Simulation summary

With rev-vdW-DF2, we obtain for an adlayer of CN on Ir(211) (1.09 nm² cell) a mean formation energy per adsorbate (9.1 per nm², against CH4(g), NH3(g) and H2(g)) of 2.38 eV and a mean formation energy per adsorbate (11.0 per nm², against CH4(g), NH3(g) and H2(g)) of 2.61 eV.

With r2SCAN+rVV10, we obtain for an inhibitor layer of HCOOH (bound by HCOOH → CHO2* + ½ H2) on bare Ru(0001) surface (1.57 nm² supercell, coverage of 0.6 molecules/nm²) a fraction of the surface covered by the molecules' van der Waals spheres of 0.09, a diameter of the widest opening of 11.1 Å and a mean height of the molecules' top atoms above the surface of 3.8 Å.

With HSE06//r2SCAN+rVV10, we obtain for the removal of one surface atom as AlF3(g) on initially bare amorphous Al2O3, after adsorbing 2.7 HF per nm² (1.11 nm² cell) (remark: not checked against measurements; a rebuilt layer, which a real surface needn't reach; an upper bound; one patch of a glass that a learned potential made) a removal energy (at the easiest site found, with any ligands taken from the surface) of 5.09 eV.

With RPBE//r2SCAN+rVV10, we obtain for TiO2(110) (rutile, initially clean) following 1:2 O-to-Cl exchange of 3.5 O/nm² (cell area 1.15 nm²) (remark: sensitive to the slab's thickness) a shift of the vacuum level from the unmodified surface (against the potential deep in the slab) of 1.11 eV.

With r2SCAN meta-GGA, we obtain for an As atom occupying a C lattice site (AsC) in Si2CN4 (Aea2) a unpaired electrons (charge 0) of 1 and a unpaired electrons (charge -1) of 0.0.

Calculations on shear displacement of 1/3[1-100] across the (0001) slip plane in Zr (P6_3/mmc) (3% compressive strain normal to the plane, including the work done against the constant normal stress) with r2SCAN meta-GGA yield a slip vector length of 1.873 Å.

With r2SCAN+rVV10, we obtain for the reaction Mo(C6H6)2 → C12H11Mo* + H* (by C-H scission) on bare Mo(110) surface (supercell area of 1.12 nm²) (remark: not checked against measurements; a structure isn't fully relaxed) a reaction energy (from the separated reactants to the adsorbed products, with the surface annealed) of -4.46 eV.

With harmonic transition-state theory on rev-vdW-DF2, we obtain for the reaction C2H4* → 2 CH2* on Sc/Si-terminated ScSi(010) (axes c < a < b) (remark: this method missed its lab check on barriers; the program warned about an electronic state) a log10 of the forward rate constant in s⁻¹ (200 °C) of -6.2, a log10 of the forward rate constant in s⁻¹ (300 °C) of -2.8, a log10 of the forward rate constant in s⁻¹ (400 °C) of -0.4, a log10 of the backward rate constant in s⁻¹ (300 °C, per site at unit coverages) of 3.0 and a log10 of the reaction probability per collision from the gas (300 °C) of -10.9.

Calculations on an ordered monolayer of the phosphonic acid C11H25O4P (R-PO(OH)2 → RPO3H* + H*, R = 11-hydroxyundecyl, H* on a surface anion) on bare monoclinic HfO2(001) (2.53 molecules per nm², 2 per cell) with rev-vdW-DF2 (remark: this kind of calculation missed its lab check; protons moved, so the layer isn't quite the equation's product; includes a rearrangement of the surface) yield a monolayer thickness (from the uncoated surface's top atom to the molecules', not counting H) of 8.8 Å.

Calculations on the gas-phase reaction Te(NiPr2)2 → TeH(NiPr2) + iPrN=CMe2 with transition-state theory on PBE0-D3(BJ) (remark: not checked against measurements) yield a log10 of the high-pressure rate constant in s⁻¹ (200 °C) of -6.1, a log10 of the high-pressure rate constant in s⁻¹ (300 °C) of -2.7 and a log10 of the high-pressure rate constant in s⁻¹ (400 °C) of -0.3.

With DFT (PBEsol), we obtain for substitutional Sc on the Cu site at the 1/2⟨110⟩ edge dislocation in Cu (Fm-3m) (b = 1/2⟨110⟩, line direction ⟨112⟩, slip plane (111), defect spacing of 8.7 Å along the line) (remark: the same calculation in r2SCAN missed its lab check) a binding energy to the dislocation (positive if they attract) of 0.50 eV.

With transition-state theory on rev-vdW-DF2//r2SCAN+rVV10, we obtain for the reaction Cl* + H* → HCl(g) (recombinative desorption) at the two atoms of one dimer (Ge-Cl and Si-H) on hydrogen-passivated (2×1) reconstruction of the germanium (001) surface, outside the reaction site (surface supercell of 2.56 nm²) (remark: r2SCAN+rVV10 missed its lab check on barriers; the products lie above the transition state; the saddle may be that of another motion) a log10 of the rate constant of crossing the barrier in s⁻¹ (300 °C) of -3.1, a log10 of the rate constant of crossing the barrier in s⁻¹ (400 °C) of -0.5 and a log10 of the rate constant of crossing the barrier in s⁻¹ (500 °C) of 1.5.

With a collision-limit estimate on ωB97M-V//PBE0-D3(BJ), we obtain for the gas-phase reaction Hf(NMe2)2(OH)2 → Hf(NMe2)(OH)2 + NMe2 (remark: not checked against measurements) a log10 of an upper bound on the high-pressure rate constant in s⁻¹ (200 °C) of -22.8, a log10 of an upper bound on the high-pressure rate constant in s⁻¹ (300 °C) of -15.6 and a log10 of an upper bound on the high-pressure rate constant in s⁻¹ (400 °C) of -10.5.

Calculations on the (201) surface of PtSi (Pnma) (outer planes as cut: Pt/Si/Pt/Si at depths of 0.0/0.1/0.3/0.6 Å, axes: 5.7 × 3.6 × 6.0 Å) with optB88-vdW//rev-vdW-DF2 (remark: not checked against measurements) yield a work function of 5.28 eV. Measurements on PtSi (Pnma) find a work function of 4.97 eV.

With r2SCAN meta-GGA, we obtain for a Zn atom (bonded to 4 O; 3.71 Å from the defect) at an O vacancy (charge 0; the missing O was bonded to 1 In and 2 Ga; nearest metals Ga at 1.7 Å, In at 2.0 Å, Ga at 2.1 Å, Ga at 3.0 Å and Zn at 3.3 Å) in amorphous InGaZnO4 (cooled at 270 K/ps) (remark: not checked against measurements; a learned potential made the glass; with the core hole its sign may differ) an initial-state Zn 1s binding-energy shift (relative to its element's mean in the defect-free film) of 0.09 eV and an initial-state Zn 1s binding-energy shift (relative to the same atom without the defect) of -0.28 eV.

With RPBE//rev-vdW-DF2, we obtain for Al/Co-terminated CoAl(110) with adsorbed Al(CH3)Cl2 (remark: the same calculation in rev-vdW-DF2 missed its lab check; some starts fell apart, so it may be short-lived) an adsorption energy (negative if bound) of -0.77 eV and a formation energy (against Al(s), CH4(g), HCl(g) and H2(g)) of -2.20 eV.

Calculations on a surface Mg atom (bonded to 5 O, and to C of the adsorbate; level with the adsorbate-free surface's top heavy atom) beside intact adsorbed AlMe3 on clean MgO(100) surface (adsorbed at an areal density of 0.71/nm²) with PBEsol ΔSCF on r2SCAN+rVV10 geometries (remark: its lab check passed, but had no case like this; its calibration, in a metal, may not carry over) yield a core-level Mg 2p3/2 binding energy (from the vacuum level of the adsorbate-free surface, calibrated to one measured line) of 53.65 eV.

Calculations on one Cl2 molecule in organosilicate glass (SiCOH) with CH3/Si = 1/3 (Si30C10O55H30 model) (site of lowest insertion energy in one supercell, nearest atom of the unperturbed glass 2.81 Å from its center, tightest contact Cl–H 2.78 Å) with rev-vdW-DF2 on r2SCAN+rVV10 geometries (remark: not checked against measurements; the glass is a bond-switching model) yield a solution energy (from the free gas, negative if bound) of -0.58 eV.

With PBE0-D3(BJ)//ωB97X-D3(BJ), we obtain for the appearance of Br⁺ from gaseous MnBr3 under electron impact (co-products: MnBr2 + 2 e⁻) (remark: not checked against measurements) a thermochemical threshold energy at 0 K of 13.01 eV.

Calculations on Mo adlayer on the Si-terminated t-MoSi2(112) surface (A = 1.24 nm²) with RPBE//rev-vdW-DF2 (remark: not checked against measurements; the surface itself rearranges; at best metastable in rev-vdW-DF2; lies above a mixture of thinner and denser layers in rev-vdW-DF2; may be far too high, as forms that rebuild the surface were set aside) yield a mean formation energy per adsorbate (12.9 per nm², against Mo(s)) of 0.57 eV.

With RPBE//r2SCAN+rVV10, we obtain for the reaction GeH2(g) + Cl* → GeH2Cl* (insertion in a surface bond) at a surface Si atom that is rebonded to a step on Cl-covered Si(001)-2×1 with rebonded SB steps (4.73 nm² cell) (remark: not checked against measurements) an adsorption energy before reaction (negative if bound) of -0.48 eV and a reaction energy (from the separated reactants to the product) of -1.33 eV.

With HISS + transition-state theory with r2SCAN prefactors, we obtain for an O vacancy with one H inside, in amorphous GaZnO (cation ratio Ga:Zn = 1:2) (site average) (remark: a learned potential made the glass; not checked against measurements) a log10 of the lowest-barrier hop's rate per second (charge +1, from H on metal to a hydroxyl, at 100 °C) of -6.7, a log10 of the lowest-barrier hop's rate per second (charge +1, from H on metal to a hydroxyl, at 250 °C) of -1.1 and a log10 of the lowest-barrier hop's rate per second (charge +1, from H on metal to a hydroxyl, at 400 °C) of 2.1.

Calculations on gaseous GeF4(OH2)⁺ (doublet, in loosely held pieces, cation of: aquatetrafluorogermanium) with ωB97X-D3(BJ) (remark: DFT may falsely share the charge between the ion's pieces) yield a zero-point energy of 0.803 eV, a lowest harmonic wavenumber of 29 cm-1 and a highest harmonic wavenumber of 3538 cm-1.

With r2SCAN meta-GGA, we obtain for a suspended (100)-oriented film, 0.48 nm in thickness, of W (Im-3m) (3-layer slab at 300 K, current in the [011] direction) (remark: not checked against measurements; magnetic here, unlike the bulk, perhaps spuriously; functionals differ widely on its moments) a ballistic conductance per width of 7.89 G₀/nm, a ballistic conductance per cross-sectional area of 1.28 ×10¹⁵ S/m², a ratio to the bulk's ballistic conductance per area of 1.62, a ratio to the bulk's conductivity (at the same constant relaxation time) of 1.11 and a share of the ballistic conductance in the majority spin channel of 69 %.